DFT results

Mn2Fe5 (P-1) | DFT-r2SCAN | bulk modulus B0: 122 GPa
orthorhombic W₅Rh₆Pt (Immm, #71) | DFT-r2SCAN | unscreened Drude plasma energy: 3.89 eV | lowest of the three principal unscreened plasma energies: 2.93 eV | localized surface plasmon resonance quality factor −ε1/ε2 at 633 nm: 0.12 | αs (opaque sample): 33 % | T_vis of a 10 nm film: 11 % | width of the hyperbolic frequency range: 0.00 eV
triclinic BiVS₂ (P-1, #2) | DFT-r2SCAN | formation energy: -0.83 eV/atom
TiWMn2 (P4/mmm) | DFT-r2SCAN | mean atomic volume: 13.1 Å³ per atom